| formula | space group | functional | hole mobility at 300 K (in the basal plane) [cm²/(V s)] | hole mobility at 300 K (along c) [cm²/(V s)] | hole mobility at 300 K (along the stress) [cm²/(V s)] | hole mobility at 300 K (across the stress, on average) [cm²/(V s)] |
|---|---|---|---|---|---|---|
| rhombohedral ordered Mg0.5Zn0.5Se | R-3m | PBEsol on HSE06 bands + SOC | 16.67 | 6.507 | 6.507 | 16.67 |